Calculated properties

With r2SCAN meta-GGA, we obtain for monoclinic CaZr2F10 (#15) (remark: has imaginary modes; without LO-TO splitting) a highest zone-center phonon frequency of 628 cm⁻¹.